Computed values

Crystal	System	Method	Remark	Result
O3/α-cristobalite SiO2(101) with 4.9 F nm⁻²	adsorbed as the whole molecule, 0.61 per square nanometre	r2SCAN+rVV10	not checked against measurements	adsorption energy (negative if bound) -0.29 eV
CF3 adsorbed on Cl-terminated Si(100)-(2×1) with one Cl per dimer atom	adsorbed as the whole molecule, 0.85 per square nanometre	HSE06-D3//r2SCAN+rVV10	not checked against measurements; a bond of the surface opens	adsorption energy (negative if bound) -0.24 eV
CF4/Co(0001), clean surface	adsorbed as the whole molecule, 1.19 per square nanometre	vdW-DF2	the same calculation in r2SCAN+rVV10 missed its lab check	adsorption energy (negative if bound) -0.16 eV
(benzene)(1,3-cyclohexadiene)ruthenium adsorbed on β-Si3N4(0001) with 6.0 NH2 and 6.0 NH per nm²	adsorbed as the whole molecule, 0.67 per square nanometre	r2SCAN+rVV10	not checked against measurements	adsorption energy (negative if bound) -0.68 eV
NH3 on clean monoclinic HfO2(-111)	adsorbed as the whole molecule, 0.76 per square nanometre	HSE06-D3//r2SCAN+rVV10	-	adsorption energy (negative if bound) -1.39 eV
SiH3Cl adsorbed on bare α-Al2O3(0001)	coverage 0.73 per nm², intact	HSE06-D3//r2SCAN+rVV10	not checked against measurements; partly dissociated, with a bond stretched by over 18%; at best metastable, as a reacted form is lower in r2SCAN+rVV10; a bond of the surface opens	adsorption energy (negative if bound) -1.75 eV
SiCl3F(ads) on hex. MoSi2(10-11) (Si-term.)	-	RPBE//rev-vdW-DF2	the same calculation in rev-vdW-DF2 missed its lab check	adsorption energy E_ads (negative = bound) 0.22 eV; formation energy relative to HF(g), SiH4(g), HCl(g) and H2(g) -3.00 eV
ZnI2 adsorbed on Mo(110)	-	optB88-vdW//rev-vdW-DF2	the same calculation in rev-vdW-DF2 missed its lab check; a bond is so stretched that an adsorbate may be little more than its pieces; some starts fell apart, so it may be short-lived	adsorption energy E_ads (negative = bound) -3.67 eV; formation energy w.r.t. Zn(s) + HI(g) + H2(g) -5.04 eV
adsorbed RhCl(PF3)2 on Rh(111) with preadsorbed NH at 5.7 per nm²	A = 1.57 nm²	optB88-vdW//rev-vdW-DF2	the same calculation in rev-vdW-DF2 missed its lab check on clean surfaces	adsorption energy E_ads (negative = bound) -3.23 eV
CFCOH* on Cu(111)	-	RPBE//rev-vdW-DF2	the same calculation in rev-vdW-DF2 missed its lab check	adsorption energy E_ads (negative = bound) -1.83 eV; formation energy relative to H2O(g), CH4(g), HF(g) and H2(g) 5.54 eV
CH2CCH2 adspecies on the Si termination of NiSi2(111)	-	r2SCAN+rVV10//rev-vdW-DF2	the same calculation in rev-vdW-DF2 missed its lab check	adsorption energy E_ads (negative = bound) -2.32 eV; formation energy relative to CH4(g) and H2(g) 2.88 eV
SiMe3Cl adsorbed on fluorinated β-Ga2O3(010), with 2.9 terminal F and 8.7 bridging F per nm²	coverage 0.73 per nm², intact	RPBE-D3//r2SCAN+rVV10	not checked against measurements; the surface is metastable, as it has a lower form; at best metastable, as a reacted form is lower in r2SCAN+rVV10	adsorption energy (negative if bound) -0.68 eV
acetylacetone (enol) adsorbed on bare Ge(100), with buckled dimers (p(2×2))	adsorbed as the whole molecule, 0.78 per square nanometre	RPA@PBEsol//r2SCAN+rVV10	this method missed its lab check	adsorption energy (negative if bound) -1.22 eV
C2H4 adspecies on the Si termination of CoSi2(111)	-	RPBE//rev-vdW-DF2	the same calculation in rev-vdW-DF2 missed its lab check	adsorption energy E_ads (negative = bound) -0.10 eV; formation energy relative to CH4(g) and H2(g) 2.32 eV
SiO adsorbed on Al-terminated γ-TiAl(110)	-	RPBE//rev-vdW-DF2	the same calculation in rev-vdW-DF2 missed its lab check; some starts fell apart, so it may be short-lived	adsorption energy E_ads (negative = bound) -2.28 eV; formation energy taking H2O(g), SiH4(g) and H2(g) as reference states -0.92 eV
SiH3(NEt2) adsorbed on bare NiAl(110)	adsorbed as the whole molecule, 1.08 per square nanometre	r2SCAN+rVV10	this method missed its lab check	adsorption energy (negative if bound) -2.01 eV
CH2CO on the Si-terminated IrSi(011) surface (axes b < a < c)	-	optB88-vdW//rev-vdW-DF2	the same calculation in rev-vdW-DF2 missed its lab check	adsorption energy E_ads (negative = bound) -1.93 eV; formation energy taking CH4(g), H2O(g) and H2(g) as reference states 1.85 eV
AlHMe2 adsorbed on hydroxylated monoclinic ZrO2(-111), with 4.5 bridging OH per nm²	adsorbed as the whole molecule, 0.75 per square nanometre	ωB97M-V//r2SCAN+rVV10	not checked against measurements; counts from the monomer, though the vapour can be largely dimers; a bond of the surface opens	adsorption energy (negative if bound) -2.67 eV
H2S adsorbed on bare WC(0001), ending in W	coverage 1.14 per nm², intact	RPBE	the same calculation in r2SCAN+rVV10 missed its lab check; at best metastable, as a reacted form is lower in r2SCAN+rVV10	adsorption energy (negative if bound) -0.56 eV
atomic Cl adsorbed on GaN(10-10), with one F on each top Ga and one H on each top N	coverage 1.01 per nm²	ωB97M-V//r2SCAN+rVV10	not checked against measurements	adsorption energy (negative if bound) -0.26 eV; binding energy relative to ½ Cl2 (negative = more stable than ½ Cl2) 0.99 eV
SiH3OCH3 adsorbed on Si-terminated TaSi2(10-12)	-	RPBE//rev-vdW-DF2	the same calculation in rev-vdW-DF2 missed its lab check	adsorption energy E_ads (negative = bound) -0.22 eV; formation energy relative to CH4(g), H2O(g), SiH4(g) and H2(g) 0.56 eV
SiH3F on the Si-terminated (021) facet of TiSi2 in the C49 structure (axis convention a < c < b)	-	RPBE//rev-vdW-DF2	the same calculation in rev-vdW-DF2 missed its lab check	adsorption energy E_ads (negative = bound) 0.15 eV; formation energy taking HF(g), SiH4(g) and H2(g) as reference states -0.83 eV
HCl adsorbed on Ru(0001) already carrying 7.9 Cl adatoms per square nanometre	A = 1.02 nm²	rev-vdW-DF2	this method missed its lab check on clean surfaces	adsorption energy E_ads (negative = bound) -0.16 eV
HBr on O-terminated TiN(111), with 1 ML O in the next-layer N sites and 1/3 of the O atoms capped by H	adsorbed as the whole molecule, 1.08 per square nanometre	vdW-DF2	not checked against measurements; an idealized termination; at best metastable, as a reacted form is lower in r2SCAN+rVV10	adsorption energy (negative if bound) -0.28 eV
ZnEt2 adsorbed on bare anatase TiO2(101)	adsorbed as the whole molecule, 0.52 per square nanometre	r2SCAN+rVV10	not checked against measurements	adsorption energy (negative if bound) -1.02 eV
BF3 adsorbed on Si0.5Ge0.5(100)-(2×1), with one H on each dimer atom	coverage 0.82 per nm², intact	ωB97M-V//r2SCAN+rVV10	not checked against measurements; one random arrangement of the alloy	adsorption energy (negative if bound) -0.23 eV